First-principles data

Within r2SCAN meta-GGA, Mg3ZnCd2O6 (Pm) (remark: doubtful) is found to have an orientationally averaged effective hole mass (harmonic average) of 0.879 m0.